First-principles data

HSE06 run on diamond cubic Si in Fd-3m, interstitial Al, charge +2, spin 1/2, about Td symmetry, nucleus: Si with 4 Si at 2.35 to 2.36 Å, 4.54 Å from the atom with the most spin, mean of 12 alike finished: net spin on the atom (in its Voronoi cell) = 0.009 electrons, net p spin on the atom (in its PAW sphere) = 0.003 electrons
HSE06 run on m-HfO₂, Cr substituting for Hf, charge 0, spin 1, about C1 symmetry, nucleus: Hf with 7 O at 2.03 to 2.24 Å, 3.09 Å from the atom with the most spin finished: net spin on the atom (in its Voronoi cell) = 0.004 electrons, net s spin on the atom (in its PAW sphere) = 0.001 electrons, net p spin on the atom (in its PAW sphere) = 0.001 electrons, net d spin on the atom (in its PAW sphere) = 0.003 electrons
r2SCAN on HSE06 geometries run on 4H-SiC in P63mc, Fe on Si's site, 4H polytype, charge -1, spin 5/2, on the hexagonal site of Si, about C3v symmetry, nucleus: Si with 4 C at 1.85 to 1.89 Å, 3.09 Å from the atom with the most spin, mean of 3 alike finished: net spin on the atom (in its Voronoi cell) = 0.023 electrons
HSE06 run on α-quartz SiO2 in P3221, Ge on Si's site next to interstitial F, charge 0, spin 1/2, about C1 symmetry, nucleus: Si with 4 O at 1.60 to 1.63 Å, 2.93 Å from the atom with the most spin (remark: HSE06, which gave the structure, may spread the hole too far) finished: net spin on the atom (in its Voronoi cell) = -0.001 electrons